DFT results

C2H6Br5SeTa (Cmc21)
functional: HSE06+D3(BJ)
calculated smallest direct gap: 2.915 eV